| Crystal | Case | Functional | Remark | Result |
|---|---|---|---|---|
| unsupported 2-cation-layer HfO2 (101) slab cleaved from the tetragonal P42/nmc phase | planes indexed using lattice constants 3.6, 3.6, 5.2 Å, after adsorption of 4 H2O on each face of the 45 Å² cell | r2SCAN+rVV10 | not checked against measurements; it may have no barrier to the lower form; only metastable | effective coordination number in cation layer 1 (counted from the surface, mean of both faces) 5.9 |
| a free-standing (011) film of 6 cation layers cut from polar orthorhombic (Pca21) ZrO2 | polar axis c, with 1 × (F⁻ added on the positive face and O replaced by F on the negative face) per 38 Å² cell | r2SCAN+rVV10 | not checked against measurements | effective coordination number in cation layer 1 (counted from the polarization's positive face) 5.5; effective coordination number in cation layer 2 (counted from the polarization's positive face) 6.5; effective coordination number in cation layer 3 (counted from the polarization's positive face) 6.8; effective coordination number in cation layer 4 (counted from the polarization's positive face) 6.6; effective coordination number in cation layer 5 (counted from the polarization's positive face) 6.8; effective coordination number in cation layer 6 (counted from the polarization's positive face) 5.2 |
| polar o-phase (Pca21) Hf0.5Zr0.5O2 (011) film with 8 layers of metal ions and vacuum on both sides | polar axis c, Hf and Zr in alternate planes, with 1 × (O replaced by N on the positive face and O replaced by F on the negative face) per 37 Å² cell | r2SCAN+rVV10 | not checked against measurements | effective coordination number in cation layer 1 (counted from the polarization's positive face) 5.2; effective coordination number in cation layer 2 (counted from the polarization's positive face) 6.6; effective coordination number in cation layer 3 (counted from the polarization's positive face) 6.8; effective coordination number in cation layer 4 (counted from the polarization's positive face) 6.7; effective coordination number in cation layer 5 (counted from the polarization's positive face) 6.7; effective coordination number in cation layer 6 (counted from the polarization's positive face) 6.7 |